| crystal | space group | system | functional | result | measured |
|---|---|---|---|---|---|
| rocksalt zirconium carbide | - | - | DFT (r2SCAN) | mean surface energy of the equilibrium shape 1.713 J/m²; share of the equilibrium shape on its main form of face 100 %; flatness of the equilibrium shape 1; elongation of the equilibrium shape 1; sphericity of the equilibrium shape 0.81; formation energy of a 5 nm particle -0.794 eV per atom | mean surface energy = 0.9 J/m² |
| TaMoN | P4/nmm | (001) surface | the study of adsorption in BEEF-vdW (on RPBE's structures) | spread of the adsorption energy of CO over BEEF-vdW's ensemble 0.13 eV | - |
| Ta$_{4}$Ir(121) surface | I4/m | - | DFT (r2SCAN) | work function 4.58 eV | - |
| CdAlSbSe | R3m | - | the study of doping limits (r2SCAN, against HSE06's band edges) | n-type doping limit below the conduction-band bottom -0.17 eV; p-type doping limit above the valence-band top 0.14 eV | - |